{"compound": "MgCl2(10-14)", "system": "reaction Mg(PMe3)* + 2 Cl* → Mg vacancy + MgCl2(PMe3)(g) at a top Mg atom (originally bonded to 5 Cl), 1.56 nm² cell", "method": "RPBE//r2SCAN+rVV10", "remark": "not checked against measurements", "desorption energy of the etch product [eV]": 1.54}
{"compound": "amorphous indium gallium zinc oxide with an atomic ratio of In:Ga:Zn = 3:2:1", "system": "H atom (neighbours Ga at 1.64 Å (which has 3 O), Zn at 1.80 Å (4 O); nearest O at 2.60 and 2.60 Å) at an O vacancy holding one H (charge 0; as H on metal; the missing O was bonded to 1 In, 1 Ga and 1 Zn; nearest metals Zn at 1.9 Å, Ga at 1.9 Å, In at 2.2 Å, Ga at 3.3 Å and Ga at 3.8 Å)", "method": "HSE06 on r2SCAN geometries", "remark": "a learned potential made the glass; this form is never the stable one in HSE06", "net s spin on the atom (in its PAW sphere) [electrons]": 0.009}
{"compound": "fluorinated monoclinic ZrO2(001), with 7.5 bridging F per nm²", "system": "recoil ejection of F from the surface, kick along the outward normal to the F atom, which has 2 F-Zr bonds to the surface and is outermost, 1.07 nm² cell at 0 K, one trajectory after a recoil of 8.43 eV", "method": "r2SCAN molecular dynamics", "remark": "the fragment may still share charge with the slab where its flight was stopped", "magnetic moment within the F's atomic spheres (at 5.94 fs) [μB]": 0.00, "magnetic moment within the F's atomic spheres (at 12.47 fs) [μB]": 0.00, "magnetic moment within the F's atomic spheres (at 18.62 fs) [μB]": 0.00, "magnetic moment within the F's atomic spheres (at 27.01 fs) [μB]": 0.00, "magnetic moment within the F's atomic spheres (at 36.57 fs) [μB]": 0.00, "magnetic moment within the F's atomic spheres (at 45.35 fs) [μB]": 0.29}
{"compound": "reaction 2 Rh(CH2CHCH2)3(g) + 9 AlH3(N(CH3)3)(g) → Rh2Al9(s) + 9 N(CH3)3(g) + 9 C2H4(g) + 21/2 H2(g)", "method": "r2SCAN+rVV10//rev-vdW-DF2", "remark": "this method missed its lab check, putting depositions too far uphill", "electronic reaction energy [eV]": -4.72, "reaction free energy with each gas at 1 bar (200 °C) [eV]": -16.26, "reaction free energy with each gas at 1 bar (300 °C) [eV]": -18.57, "reaction free energy with each gas at 1 bar (400 °C) [eV]": -20.87}
{"compound": "amorphous indium gallium zinc oxide with an atomic ratio of In:Ga:Zn = 1:1:4", "system": "O atom (bonded to 2 In, 1 Ga and 1 Zn at 1.82 to 2.57 Å), defect-free, quenched sample 4", "method": "r²SCAN", "remark": "such values missed their lab check; a learned potential made the glass", "quadrupole coupling C_Q of ¹⁷O [MHz]": 3.60, "field-gradient asymmetry η": 0.61}
{"compound": "rock-salt GaN co-doped with 25 at.% Zn and 25 at.% Zr (cation basis)", "system": "stress-free, one quasi-random Ga24Zn12Zr12N48 cell", "method": "DFT-LDA", "remark": "the same calculation in r2SCAN+rVV10 missed its lab check", "energy relative to the wurtzite phase [meV per formula unit]": 352.9}
{"compound": "asymmetric 52.2° grain boundary (3 -4 0)/(2 -11 10) (Σ75) in bcc Ta", "method": "r²SCAN", "remark": "not checked against measurements; may depend on the cell's size", "grain boundary energy [J/m²]": 1.29}
{"compound": "Sr single atom on divacancy-defective freestanding h-BN monolayer", "method": "HSE06+rVV10 on r2SCAN+rVV10 geometries", "remark": "the same calculation in r2SCAN+rVV10 missed its lab check", "binding energy (at its deepest site, against the free atom, positive if bound) [eV]": 6.39, "energy relative to the free atom (at the transition state for passing through) [eV]": -2.67, "energy relative to an adatom on the pristine sheet (at its deepest site) [eV]": -6.16, "energy relative to an adatom on the pristine sheet (at the transition state for passing through) [eV]": -2.43}
{"compound": "SrCu2Ga", "space_group": "R-3m", "method": "r2SCAN + Boltzmann transport with electron-phonon scattering", "remark": "this method missed its lab check", "phonon-limited resistivity at 295 K (along a) [μΩ cm]": 9.91, "phonon-limited resistivity at 295 K (along c) [μΩ cm]": 96.7, "phonon-limited resistivity at 295 K (from the conductivity's mean over directions) [μΩ cm]": 14.1, "electron mean free path at 295 K, as ρλ over the phonon-limited resistivity [nm]": 7.68}
{"compound": "TiO2 glass", "system": "one H2 molecule, at one cell's bottleneck, in a ring of 5 Ti and 5 O atoms, centred 1.11 Å from the nearest atom of the undisturbed glass, closest contact H to O 1.98 Å, at the transition state", "method": "r2SCAN+rVV10", "remark": "a learned potential made the glass; for the intact gas, which may also react with the glass", "harmonic wavenumber of the guest with the glass held still (highest mode) [cm-1]": 4250, "harmonic wavenumber of the guest with the glass held still (2nd highest mode) [cm-1]": 1040, "harmonic wavenumber of the guest with the glass held still (3rd highest mode) [cm-1]": 890, "harmonic wavenumber of the guest with the glass held still (4th highest mode) [cm-1]": 650, "harmonic wavenumber of the guest with the glass held still (5th highest mode) [cm-1]": 350}
{"compound": "AlCl3 + SiH(CH3)3 → AlHCl2 + SiCl(CH3)3 (gas-phase ligand exchange)", "method": "ωB97M-V//ωB97X-D3(BJ)", "remark": "not checked against measurements", "reaction enthalpy at 298 K [kJ/mol]": 28.4, "Gibbs energy of reaction at 100 °C and 1 bar [kJ/mol]": 26.0, "Gibbs energy of reaction at 200 °C and 1 bar [kJ/mol]": 25.2, "Gibbs energy of reaction at 300 °C and 1 bar [kJ/mol]": 24.3, "Gibbs energy of reaction at 400 °C and 1 bar [kJ/mol]": 23.4}
{"compound": "ScF3(100) (5-fold-coordinated site)", "system": "ligand transfer F* + Si(CH3)4 → CH3* + SiF(CH3)3, which hands CH3 to a top Sc atom (originally bonded to 5 F), 1.62 nm² cell", "method": "transition-state theory on ωB97M-V//r2SCAN+rVV10", "remark": "r2SCAN+rVV10 missed its lab check on barriers; the products lie above the transition state", "log10 of the rate constant of crossing the barrier in s⁻¹ (from the adsorbed state, 150 °C)": -8.7, "log10 of the rate constant of crossing the barrier in s⁻¹ (from the adsorbed state, 250 °C)": -4.7, "log10 of the rate constant of crossing the barrier in s⁻¹ (from the adsorbed state, 350 °C)": -1.9}
{"compound": "CH3CH2CH adsorbate on Ir(111)", "method": "rev-vdW-DF2", "remark": "this method missed its lab check", "formation energy (against CH4(g) and H2(g)) [eV]": 1.60}
{"compound": "an O vacancy near the interface of HfO2/SiO2 on Si(110)", "system": "0.9 Å into the amorphous HfO2 from interface 2, the first interface of SiO2 with HfO2, at a site bonded to 3 Hf", "method": "HISS", "remark": "one site in one model; a lower structure may be missing; the same calculation in HSE06 missed its lab check", "effective correlation energy U (charge +1) [eV]": -0.20}
{"compound": "gas-phase reaction MoOF4 + SiH(OSiH3)3 → MoO(Si(OSiH3)3)F3 + HF", "system": "second reactant: a molecular model of a hydride; surface modeled: silica", "method": "PBE0-D3(BJ)//ωB97X-D3(BJ)", "remark": "not checked against measurements; another of the model's groups binds in the highest saddle, which may lie too low", "activation enthalpy at 298 K (from separated reactants, singlet path) [kJ/mol]": 149.0}
{"compound": "diamond cubic elemental silicon", "system": "complex formed by a substitutional Se dopant and a substitutional Sn dopant, charge 0, atom: Si with 3 Si at 2.32 to 2.34 Å and 1 Se at 2.53 Å, 2.5 Å from the defect", "method": "HSE06 ΔSCF on r2SCAN geometries", "remark": "such values missed their lab check; one k-point can split like atoms by about 0.3 eV; the frozen core may make Si's shifts 10 to 20% too large; less sure, as charge may have moved towards the hole", "core-level Si 2p binding-energy shift (relative to the perfect crystal) [eV]": -0.11}
{"compound": "cleavage of the TiHF–H bond in gas-phase TiH2F", "method": "ωB97M-V//ωB97X-D3(BJ)", "remark": "not checked against measurements; an electronic state is unsure", "bond dissociation energy at 0 K [eV]": 2.68}
{"compound": "splitting of chemisorbed SiHI2 into adsorbed SiI2 and a hydrogen adatom on Si-terminated TaSi2(10-12)", "method": "RPBE//rev-vdW-DF2", "activation barrier from the adsorbed reactant [eV]": 0.21}
{"compound": "W(CO)2 adsorbed on W(110)", "method": "rev-vdW-DF2", "net Bader charge on the adsorbate [e]": -1.85, "work function change on adsorption (one adsorbate per 1.14 nm²) [eV]": -0.03, "highest harmonic wavenumber of the adsorbate [cm-1]": 1159}
{"compound": "isolated neutral F–Fe diatomic system", "system": "lowest electronic state found, relative to the separate atoms", "method": "scalar-relativistic PBE0", "remark": "not checked against measurements", "interaction energy (1.5 Å apart) [eV]": -3.360}
{"compound": "Ca-doped SrTiO3 perovskite (4 Ca replacing Sr per 8 f.u.)", "system": "one quasi-random cell, (001) film at -1% biaxial strain, space group Pm, pseudocubic axes a ≤ b", "method": "r2SCAN+rVV10", "remark": "not checked against measurements; the perovskite cell's tilts and polarity may come from its cation order; for one orientation of the dopants; the cell is polar, so this may be a frozen ferroelectric's response; omits the quantum motion that keeps real SrTiO3 non-polar; includes local shifts around the defects", "ionic polarization from formal charges [μC/cm²]": 16.3}
{"compound": "α-quartz silicon(IV) oxide", "system": "O monovacancy, charge +2, atom: Si with 3 O at 1.54 to 1.56 Å, 2.2 Å from the defect", "method": "PBEsol ΔSCF on r2SCAN geometries", "remark": "such values missed their lab check; the frozen core may make Si's shifts 10 to 20% too large", "core-level Si 2p binding-energy shift (relative to the perfect crystal) [eV]": 2.97}
{"compound": "hydrogenated amorphous silicon carbon nitride (SiCN:H) with 39 at.% H (model composition Si36N22C28H54)", "system": "one Kr atom", "method": "rev-vdW-DF2 on r2SCAN+rVV10 geometries", "remark": "not checked against measurements; the glass is a bond-switching model", "solution energy at the lowest site (from the free gas, negative if bound, median over 5 cells) [eV]": -0.23}
{"compound": "boron nitride", "space_group": "F-43m", "system": "interstitial N, charge +1, spin 1, about D2d symmetry, nucleus: B with 4 N at 1.55 to 1.56 Å, 6.04 Å from the atom with the most spin, mean of 8 alike", "method": "HSE", "remark": "in a test radical the isotropic part was over 25% off the all-electron value", "isotropic ¹¹B hyperfine coupling a [MHz]": 0.87, "axial ¹¹B hyperfine coupling b (A∥ = a + 2b) [MHz]": 0.07}